DFT results

Crystal & Space group & Theory & Result \\
\hline
Fe$_4$Rh & I4/m & r²SCAN with spin–orbit coupling & orbital moments (spins along c, Fe) 0.057 μB; orbital moments (spins along c, Rh) 0.060 μB; orbital moments (spins along a, Fe) 0.055 μB; orbital moments (spins along a, Rh) 0.057 μB \\
Mn$_3$Co$_2$RuAs$_3$ & Amm2 & r²SCAN with spin–orbit coupling & orbital moments (spins along b, Co) 0.026 μB \\
Cr2C & Pbcn & r²SCAN with spin–orbit coupling & orbital moments (spins along c, Cr) -0.009 μB; orbital moments (spins along a, Cr) -0.009 μB \\
Hf$_2$ZrCo & P4/mmm & r²SCAN with spin–orbit coupling & orbital moments (spins along c, Zr) -0.001 μB; orbital moments (spins along a, Hf) -0.006 μB; orbital moments (spins along a, Zr) 0.003 μB \\
LuFe$_6$Ge$_6$ & P6/mmm & r²SCAN with spin–orbit coupling & orbital moments (spins along c, Fe) 0.062 μB; orbital moments (spins along a, Fe) 0.063 μB \\
Fe$_2$MnGa & Immm & r²SCAN with spin–orbit coupling & orbital moments (spins along c, Fe) 0.049 μB; orbital moments (spins along c, Mn) 0.009 μB; orbital moments (spins along b, Fe) 0.050 μB; orbital moments (spins along b, Mn) 0.016 μB \\
Fe2Pt & Immm & r²SCAN with spin–orbit coupling & orbital moments (spins along a, Fe) 0.056 μB; orbital moments (spins along c, Fe) 0.054 μB; orbital moments (spins along c, Pt) 0.091 μB \\
K3NaFe2O8 & P-3m1 & r²SCAN with spin–orbit coupling & orbital moments (spins along [0.03 0.06 1], Fe) -0.012 μB; orbital moments (spins along a, Fe) -0.012 μB \\